Calculated properties

We ran optB88-vdW//rev-vdW-DF2 on a (111)-oriented surface of NiSi (Pnma, no. 62) (outer planes as cut: Ni/Ni/Si/Ni at depths of 0.0/0.3/1.0/1.2 Å, axes: 5.2 × 3.4 × 5.6 Å) (remark: not checked against measurements) and found that its surface energy per unit area (at mid-range chemical potentials) is 2.0 J/m^2. We ran HISS + transition-state theory with a kT/h prefactor on a regular Al-O bond near the interface of Al2O3 on Al0.25Ga0.75N(0001) (1.6 Å into the amorphous Al2O3 from interface 1, the Ga face, (0001), of Al0.25Ga0.75N against Al2O3, total charge 0, reaction: Al-O + H2 → Al-H + H-O) (remark: one path at one site in one model; not checked against measurements) and found that its log₁₀ of the forward reaction rate (s⁻¹) including zero-point energy at 125 °C is 8.8 and its log₁₀ of the forward reaction rate (s⁻¹) including zero-point energy at 400 °C is 10.7. When the reaction Mo(MeCp)(CO)2(NO) → Mo(MeCp)(CO)(NO)* + CO (Mo(MeCp)(CO)2(NO) = dicarbonyl(methylcyclopentadienyl)(nitrosyl)molybdenum) on amorphous SiO2 with 4.1 OH per nm² (1.45 nm² cell, gas at 10 Pa) is calculated with transition-state theory on rev-vdW-DF2//r2SCAN+rVV10 (remark: this method missed its lab check on sticking probabilities; a lower path may exist; one patch of a glass that a learned potential made; the slab has a lower form; with estimated vibrations), the log10 of the net rate per site in s⁻¹ at 150 °C, ignoring competing reactions is -13.1, the log10 of the net rate per site in s⁻¹ at 250 °C, ignoring competing reactions is -11.0, the log10 of the net rate per site in s⁻¹ at 350 °C, ignoring competing reactions is -9.6 and the log10 of the net rate per site in s⁻¹ at 450 °C, ignoring competing reactions is -8.5. When As substituting for Si at the (131) twin boundary in C54 TiSi2 (one solute atom per 0.73 nm², with a the shortest axis and c the longest) is calculated with r2SCAN (remark: not checked against measurements), the solute binding energy at the most stable site relative to a substitutional site in bulk TiSi2, negative if bound is -0.02 eV.